First-principles data

Q: What does HSE06 give for monoclinic ScLi$_2$SbS$_4$ (C2/m, No. 12)?
A: The theoretical VBM–CBM gap is 1.89 eV.